According to LDA, a neutral As-on-Se antisite (site 1 of 2) in Y6GaAs2Se3 [C2/m] (36-atom cell, from the pure elements) (remark: doubtful: it includes the strain energy of another functional's geometry) has an energy of formation of 0.7 eV. At the HSE06 level, a neutral vacant Ge site in RhAl6Ge2 [P31m, trigonal] (54-atom supercell, elemental reference states) (remark: doubtful: it includes the strain energy of another functional's geometry) shows an energy of formation of 1.3 eV.